First-principles data

PET-MAD-S 1.6 (machine-learned potential) run on BiCdRbF₆ in P312, #149 finished: elastic modulus C44 = 10.82 GPa, νH = 0.357, polycrystalline longitudinal sound velocity = 2.773 km/s, transverse elastic wave velocity in the polycrystal = 1.307 km/s, θD from the mean sound velocity = 159.0 K
r2SCAN meta-GGA run on MgLaAl2 in P4/mmm finished: atomic volume = 23.7 Å^3/atom
HSE06 hybrid DFT run on CdAs₂ in I4₁22, #98, (110) plane strained biaxially by -1.5% (remark: without LO-TO splitting) finished: top zone-centre optical mode = 268 cm-1
PBEsol+D3(BJ)-ATM run on ordered MgSe₀.₇₅Te₀.₂₅ in Cm, #8, uniaxial [010] strain of +0.5% finished: computed band gap = 1.95 eV